Computed values

Crystal & Space group & Case & Theory & Remark & γ_surf [J/m^2] \\
\hline
Ti2Bi(100) surface & #139 & 8.1 Å slab & r2SCAN+SOC & doubtful: the cells may differ in a second way, such as a distortion that only some of them made, so their differences needn't come from the stated change & 1.33 \\
WRu5 & P-62m & (10-10) surface, 8.2 Å film & HSE12s & doubtful: it includes the strain energy of another functional's geometry & 3.60 \\
CaLaYAg(110) surface & #99 & 12.8 Å slab & GAM & doubtful: it includes the strain energy of another functional's geometry & 0.82 \\
MgYZn(10-10) surface & #189 & 6.4 Å slab & vdW-DF3-opt2 & doubtful: it includes the strain energy of another functional's geometry & 1.31 \\
WCoNi2(100) surface & #139 & 5.2 Å slab & EAM (force field) & - & 2.12 \\
Pb6S5(110) surface & #12 & 17.6 Å slab & HSE03 & doubtful: it includes the strain energy of another functional's geometry & 0.25 \\
CsRbAuCl(11-20) surface & #160 & 14.4 Å slab & PBEsol & - & 0.19 \\
PtNi2Ag3O6 & C2/m & (010) surface, 4.5 Å film & PBEsol & - & 0.97 \\
Pt5Cu(110) surface & #123 & 5.8 Å slab & vdW-DF3-opt2 & doubtful: it includes the strain energy of another functional's geometry & 2.24 \\
In4AlP3Sb2(100) surface & #119 & 6.4 Å slab & r2SCAN+D3(BJ)-ATM & - & 0.76 \\
La3Ni4Ga2(010) surface & #12 & 6.3 Å slab & r²SCAN & - & 1.22 \\
Ta3Mo4(101) surface & #139 & 9.5 Å slab & optB88-vdW & doubtful: it includes the strain energy of another functional's geometry & 3.58 \\